formula; theory; remark; transition-state enthalpy relative to reactants at 298 K, one step [kJ/mol]
gas-phase reaction AlH2(CH2CHCH2) → AlH + CH3CHCH2; rev-vdW-DF2//PBE0-D3(BJ); "the same calculation in ωB97M-V missed its lab check on main-group barriers; the saddle lies below the separated products"; 99.6